[r²SCAN+rVV10] a-SiN:H with 20 at.% H (Si44N62H26 model), reaction Si-H + H2S → Si-SH + H2 of one molecule with one Si-H bond, at one 1.48 Å bond picked as typical, with the attacked Si bonded to 2 H and 2 N, and the leaving H to 1 Si (remark: this method missed its lab check on reaction energies; the glass is a bond-switching model): Gibbs free energy of reaction at 25 °C with the byproduct released to the gas phase and each gas at 1 bar = 0.25 eV, Gibbs free energy of reaction at 400 °C with the byproduct released to the gas phase and each gas at 1 bar = 0.43 eV, Gibbs free energy of reaction at 900 °C with the byproduct released to the gas phase and each gas at 1 bar = 0.61 eV
[r²SCAN+rVV10 + transition-state theory with a kT/h prefactor] a Si dangling bond (backed by three O) near the interface of SiO2 on Si(001), 3.1 Å into the amorphous SiO2 from interface 1, total charge 0, reaction: Si• + H2 → Si-H + H (remark: one path at one site in one model; an end point may not be fully relaxed; the same calculation in HSE06 missed its lab check): base-10 logarithm of the zero-point-corrected forward rate in s⁻¹ at 125 °C = 8.4, base-10 logarithm of the zero-point-corrected forward rate in s⁻¹ at 400 °C = 10.5
[DD-PBE0 + transition-state theory with r²SCAN prefactors] missing oxygen atom in amorphous In-Ga oxide with an In-to-Ga atomic ratio of 1:5, 180-atom sample no. 7 (remark: a learned potential made the glass; not checked against measurements): log D (base 10, D in cm²/s) at 100 °C with E_F pinned at the CBM and trapping in the 0 charge state = -31.1, log D (base 10, D in cm²/s) at 200 °C with E_F pinned at the CBM and trapping in the 0 charge state = -24.6, log D (base 10, D in cm²/s) at 300 °C with E_F pinned at the CBM and trapping in the 0 charge state = -20.4, log D (base 10, D in cm²/s) at 400 °C with E_F pinned at the CBM and trapping in the 0 charge state = -17.5
[transition-state theory on r²SCAN+rVV10] amorphous SiO2 with 4.1 OH/nm², reaction O-H* + HfCl4 → O-HfCl3* + HCl at a full inhibitor layer of butyltrihydroxysilane (bound by Si(nBu)(OH)3 + H* → SiC4H11O2* + H2O; 2.8 per nm²), less one molecule per cell,, 1.45 nm² cell, gas at 10 Pa (remark: not checked against measurements; one patch of a glass that a learned potential made; the slab has a lower form; the top may be a constrained point on the way into the layer; with estimated vibrations): Arrhenius activation energy referenced to the adsorbed state at 250 °C = 0.58 eV, base-10 logarithm of the Arrhenius A factor for reaction from the adsorbed precursor state in s⁻¹ at 250 °C = 13.1, log k (base 10, k in s⁻¹) for the surface reaction from the adsorbed state at 250 °C = 7.6, log10(k_−1/s⁻¹) for the reverse step at 250 °C = 9.2, log10 of the probability of reaction per gas-surface collision at 250 °C = 0.0